Computed values

r2SCAN+SOC gives Rb3AsO3S (P21/m) a spin splitting of the valence band of 0.00 meV, a valence-band spin-splitting constant of 0.00 eV Å, a CB spin splitting of 0.00 meV and a CB spin-splitting coefficient α of 0.00 eV Å.